Calculated properties

Au3Cu2 [R-3m] / HSE12 / density of states within about 0.2 eV of the Fermi level: 0.216 states/eV per atom
C₄Cl₃CoO₄Ge [No. 146], under 0.5 GPa pressure / r2SCAN+rVV10 (remark: doubtful) / hole mass (harmonic mean over directions): 8.277 m_e
ordered ZnInAsSe₀.₅S₀.₅ [No. 6] / r2SCAN meta-GGA / volume: 25.0 Å³/atom
NaRuO₃ [No. 167] / DFT (PBEsol) (remark: not the ground state) / density of states within about 0.4 eV of the Fermi level: 0.708 states/eV per atom / spin polarisation near the Fermi level: 9.35 % / largest spin moment on one atom: 0.320 μB